DFT (r2SCAN) gives orthorhombic Sc6Co2Te in Immm, no. 71 an average QTAIM charge of Sc of 1.11 e, an average QTAIM charge of Co of -2.40 e and an average QTAIM charge of Te of -1.86 e.
r2SCAN+rVV10 predicts that trigonal Tl2AgAlCl6 in P-3m1, no. 164 has an average QTAIM charge of Tl of 0.79 e, an average QTAIM charge of Ag of 0.61 e, an average QTAIM charge of Al of 2.47 e and an average QTAIM charge of Cl of -0.78 e.
DFT (r2SCAN) predicts that cubic RuRhZnSb in F-43m, no. 216 has an average QTAIM charge of Ru of -0.46 e, an average QTAIM charge of Rh of -0.57 e, an average QTAIM charge of Zn of 0.49 e and an average QTAIM charge of Sb of 0.54 e.
DFT (r2SCAN) predicts that Ba3Sr4Ca4 in C2/m has an average QTAIM charge of Ba of 0.39 e, an average QTAIM charge of Sr of 0.51 e and an average QTAIM charge of Ca of -0.80 e.
DFT (r2SCAN) predicts that orthorhombic BaCaAu in Pbca, no. 61 has an average QTAIM charge of Ba of 0.99 e, an average QTAIM charge of Ca of 1.21 e and an average QTAIM charge of Au of -2.19 e.
DFT (r2SCAN) gives tetragonal Sr2Cu3Ga5 in P-4m2, no. 115 an average QTAIM charge of Sr of 1.37 e, an average QTAIM charge of Cu of -0.41 e and an average QTAIM charge of Ga of -0.30 e.
DFT (r2SCAN) predicts that monoclinic Mn2Pt3Ga in C2/m, no. 12 has an average QTAIM charge of Mn of 0.97 e, an average QTAIM charge of Pt of -0.89 e and an average QTAIM charge of Ga of 0.74 e.
DFT (r2SCAN) predicts that tetragonal Zr2FeGa8 in P4/mmm, no. 123 has an average QTAIM charge of Zr of 1.32 e, an average QTAIM charge of Fe of -0.31 e and an average QTAIM charge of Ga of -0.29 e.